* GaAl4BP6 [P3m1]: r2SCAN meta-GGA volumetric mass density 2.723 g/cm3, average distance from each atom to its closest neighbor 2.263 Å, unit-cell edge length a 3.769 Å, c-axis length 18.56 Å, average distance from the P site to its first coordination shell 2.311 Å
* ZrTi3Co2Si2 [Pm, No. 6]: r2SCAN meta-GGA volumetric mass density 5.647 g/cm3, average distance from each atom to its closest neighbor 2.462 Å, unit-cell edge length a 5.114 Å, b-axis length 3.643 Å, c-axis length 6.457 Å, β angle of the conventional unit cell 91.90 degrees
* Ta2NbIr3Ga3 [Amm2, No. 38], ordered, space group Amm2, 67% unlike pairs: r2SCAN meta-GGA volumetric mass density 14.80 g/cm3, average distance from each atom to its closest neighbor 2.657 Å, unit-cell edge length a 5.845 Å, b-axis length 12.84 Å, c-axis length 7.418 Å
* RbAsI4O12 [C2]: HSE06 hybrid DFT volumetric mass density 4.425 g/cm3, average distance from each atom to its closest neighbor 1.852 Å, unit-cell edge length a 13.26 Å, b-axis length 5.721 Å, c-axis length 9.000 Å, β angle of the conventional unit cell 109.0 degrees
* Au2GaPb2 [Cmc21, No. 36]: DFT (PBEsol) volumetric mass density 11.72 g/cm3, average distance from each atom to its closest neighbor 2.712 Å, unit-cell edge length a 4.335 Å, b-axis length 13.68 Å, c-axis length 8.394 Å, average distance from the Pb site to its first coordination shell 3.036 Å
* L21 MnIr2Si: r2SCAN meta-GGA volumetric mass density 14.42 g/cm3, average distance from each atom to its closest neighbor 2.595 Å, unit-cell edge length a 5.994 Å, average distance from the Ir site to its 8 nearest neighbors 2.595 Å
* Pu2Pt2Pb [P4/mbm, No. 127]: DFT (PBEsol) volumetric mass density 16.37 g/cm3, average distance from each atom to its closest neighbor 2.863 Å, unit-cell edge length a 7.709 Å, c-axis length 3.706 Å, average distance from the Pb site to its 4 nearest neighbors 3.035 Å
* Sc5Ga3 [P4/mmm, No. 123]: DFT (PBEsol) volumetric mass density 4.595 g/cm3, average distance from each atom to its closest neighbor 2.886 Å, unit-cell edge length a 3.133 Å, c-axis length 15.98 Å, average distance from the Ga site to its 12 nearest neighbors 2.970 Å
* Ru3Ge [P63/mmc, No. 194]: r2SCAN meta-GGA volumetric mass density 11.35 g/cm3, average distance from each atom to its closest neighbor 2.634 Å, unit-cell edge length a 5.461 Å, c-axis length 4.256 Å, average distance from the Ru site to its 12 nearest neighbors 2.692 Å
* NiZnSi6N6 [Fm-3m, No. 225]: HSE06 hybrid DFT volumetric mass density 1.544 g/cm3, average distance from each atom to its closest neighbor 1.635 Å, unit-cell edge length a 11.74 Å, average distance from the Si site to its first coordination shell 1.547 Å
* TiNb2TaC4 [P2/m]: r2SCAN meta-GGA volumetric mass density 8.754 g/cm3, average distance from each atom to its closest neighbor 2.212 Å, unit-cell edge length a 5.439 Å, b-axis length 3.142 Å, c-axis length 5.449 Å, β angle of the conventional unit cell 109.5 degrees
* CH4N2S [P-421m]: HSE06+D3 volumetric mass density 1.267 g/cm3, average distance from each atom to its closest neighbor 1.139 Å, c-axis length 5.464 Å, average distance from the S site to its first coordination shell 1.701 Å
* KGaGeO4 [I-4, No. 82], ordered, space group I-4, 33% unlike pairs: r2SCAN meta-GGA volumetric mass density 3.541 g/cm3, average distance from each atom to its closest neighbor 1.883 Å, unit-cell edge length a 5.521 Å, c-axis length 22.66 Å
* BaMn2NP [Cmcm, No. 63]: DFT (PBEsol) (remark: not the ground state) volumetric mass density 6.675 g/cm3, average distance from each atom to its closest neighbor 2.098 Å, unit-cell edge length a 4.063 Å, b-axis length 10.64 Å, average distance from the Ba site to its 4 nearest neighbors 2.693 Å
* Co2Ni2AlSn [Pmc21, No. 26]: DFT (PBEsol) volumetric mass density 8.591 g/cm3, average distance from each atom to its closest neighbor 2.449 Å, unit-cell edge length a 3.837 Å, b-axis length 7.564 Å, c-axis length 5.075 Å, average distance from the Al site to its 10 nearest neighbors 2.517 Å
* MgScTa [I4mm, No. 107]: r2SCAN meta-GGA volumetric mass density 6.634 g/cm3, average distance from each atom to its closest neighbor 2.930 Å, unit-cell edge length a 2.930 Å, c-axis length 14.59 Å, average distance from the Ta site to its 12 nearest neighbors 3.039 Å
* SrCu2SiTe4 [I222, No. 23]: r2SCAN meta-GGA volumetric mass density 5.266 g/cm3, average distance from each atom to its closest neighbor 2.623 Å, unit-cell edge length a 7.025 Å, b-axis length 7.914 Å, c-axis length 8.543 Å, average distance from the Cu site to its 5 nearest neighbors 2.830 Å
* Cu2CdHfSe4 [Ama2]: r2SCAN meta-GGA volumetric mass density 6.176 g/cm3, average distance from each atom to its closest neighbor 2.432 Å, unit-cell edge length a 8.236 Å, b-axis length 8.186 Å, c-axis length 11.71 Å
* Ni5Pd2Zn [I4/mmm]: r2SCAN meta-GGA volumetric mass density 9.903 g/cm3, average distance from each atom to its closest neighbor 2.510 Å, unit-cell edge length a 3.698 Å, c-axis length 14.02 Å, average distance from the Ni site to its 12 nearest neighbors 2.561 Å
* Ag2AlH5 [P4/mmm, No. 123]: r2SCAN meta-GGA volumetric mass density 4.741 g/cm3, average distance from each atom to its closest neighbor 1.888 Å, unit-cell edge length a 5.254 Å, c-axis length 3.144 Å, average distance from the Ag site to its 10 nearest neighbors 2.473 Å
* Sr2ErPt4Al3 [P-4m2]: DFT (PBEsol) volumetric mass density 9.608 g/cm3, average distance from each atom to its closest neighbor 2.722 Å, unit-cell edge length a 4.408 Å, c-axis length 10.71 Å, average distance from the Al site to its first coordination shell 2.699 Å
* CaYPt2Ga [Imm2, No. 44]: r2SCAN meta-GGA volumetric mass density 9.400 g/cm3, average distance from each atom to its closest neighbor 2.745 Å, unit-cell edge length a 4.260 Å, b-axis length 5.650 Å, c-axis length 8.644 Å, average distance from the Pt site to its 10 nearest neighbors 2.901 Å
* Zn2Cd3Se3Te2 [R3m]: r2SCAN meta-GGA volumetric mass density 5.549 g/cm3, average distance from each atom to its closest neighbor 2.588 Å, unit-cell edge length a 4.324 Å, c-axis length 53.24 Å, average distance from the Zn site to its 4 nearest neighbors 2.574 Å
* Zr3Si5C8 [P3m1, No. 156]: r2SCAN meta-GGA volumetric mass density 4.213 g/cm3, average distance from each atom to its closest neighbor 1.939 Å, unit-cell edge length a 3.261 Å, c-axis length 21.83 Å, average distance from the Zr site to its 4 nearest neighbors 2.137 Å
* CoNi3Fe4 [R3m]: r2SCAN meta-GGA volumetric mass density 8.433 g/cm3, average distance from each atom to its closest neighbor 2.494 Å, unit-cell edge length a 2.519 Å, c-axis length 49.26 Å, average distance from the Fe site to its 12 nearest neighbors 2.523 Å
* Sc2Ir [I4/mcm, No. 140]: r2SCAN meta-GGA volumetric mass density 7.737 g/cm3, average distance from each atom to its closest neighbor 2.779 Å, unit-cell edge length a 6.431 Å, c-axis length 5.856 Å, average distance from the Sc site to its 15 nearest neighbors 3.270 Å
* manganese monosulfide (MnS) [P42/mnm, No. 136]: DFT (PBEsol) (remark: not the ground state) volumetric mass density 3.269 g/cm3, average distance from each atom to its closest neighbor 2.374 Å, unit-cell edge length a 6.658 Å, c-axis length 3.987 Å, average distance from the Mn site to its 4 nearest neighbors 2.397 Å; vs expt.: MnS (Fm-3m): density = 3990 kg/m³ (298 K)
* LiLaPd [P-62m, No. 189]: r2SCAN meta-GGA volumetric mass density 6.194 g/cm3, average distance from each atom to its closest neighbor 2.883 Å, unit-cell edge length a 7.462 Å, c-axis length 4.207 Å, average distance from the Li site to its 12 nearest neighbors 3.136 Å
* Ta3Sb [Pm-3n, No. 223]: r2SCAN meta-GGA volumetric mass density 15.04 g/cm3, average distance from each atom to its closest neighbor 2.715 Å, unit-cell edge length a 5.275 Å, average distance from the Ta site to its 14 nearest neighbors 3.065 Å; vs expt.: a = 5.259 Å (A15)
* MgAu5Hg2 [I4/mmm, No. 139]: DFT (PBEsol) volumetric mass density 16.34 g/cm3, average distance from each atom to its closest neighbor 2.875 Å, unit-cell edge length a 4.170 Å, average distance from the Hg site to its 12 nearest neighbors 2.995 Å
* Nb3Cr [Immm, No. 71]: r2SCAN meta-GGA volumetric mass density 8.366 g/cm3, average distance from each atom to its closest neighbor 2.690 Å, unit-cell edge length a 3.180 Å, b-axis length 4.557 Å, c-axis length 9.059 Å, shortest interatomic distance involving Cr 2.660 Å
* Y2Nb3VGe4 [C222, No. 21]: r2SCAN meta-GGA volumetric mass density 6.986 g/cm3, average distance from each atom to its closest neighbor 2.662 Å, unit-cell edge length a 5.647 Å, b-axis length 11.90 Å, c-axis length 5.646 Å, average distance from the V site to its 8 nearest neighbors 2.713 Å